Computed values

| compound | symmetry | system | theory | remark | result |
|---|---|---|---|---|---|
| PbBrI | R-3m, no. 166 | ε_biax = +2% in the (0001) plane | PET-OMAD-S+D3(BJ) (machine-learned potential) | - | energy relative to the unstrained cell 1.709 meV/atom; mean in-plane stress, positive in tension 0.387 GPa |
| L21 SnCo2Sc | - | ε_biax = +3% in the (001) plane | MS1 | doubtful | energy relative to the unstrained cell 16.52 meV/atom; mean in-plane stress, positive in tension 5.313 GPa |
| ZrAgGa2 | P4/mmm | -1.5% biaxial strain in the (001) plane | PET-OMAD-S (machine-learned potential) | - | energy relative to the unstrained cell 4.566 meV/atom; mean in-plane stress, positive in tension -2.898 GPa |
| 2H-tungsten diselenide | - | strained +4.5% in shear between [11-20] and [0001] | PET-OMat-S+D3(BJ) (machine-learned potential) | - | energy relative to the unstrained cell 1.904 meV/atom; shear stress 0.607 GPa |
| NiCoZr2 | P2_1/m, no. 11 | ε_biax = -1% in the (001) plane | MACE-MPA-0 (machine-learned potential) | - | energy relative to the unstrained cell 1.398 meV/atom; mean in-plane stress, positive in tension -1.384 GPa |
| MoSnO4 | P213 | +1.5% biaxial strain in the (001) plane | GGA-PBEsol | - | energy relative to the unstrained cell 0.904 meV/atom; mean in-plane stress, positive in tension 0.559 GPa |
| AlN | F-43m | -0.5% uniaxial strain along [111] | GGA-PBEsol | - | energy relative to the unstrained cell 0.351 meV/atom; uniaxial stress, positive in tension -2.079 GPa |
| Sn5SSe3Te | R3m, no. 160 | +1.5% [0001] uniaxial strain, lateral dimensions fixed | SevenNet-l3i5 (machine-learned potential) | doubtful: a control may not isolate what it is meant to, or may not be quite as described | energy relative to the unstrained cell 0.621 meV/atom; uniaxial stress, positive in tension 0.497 GPa |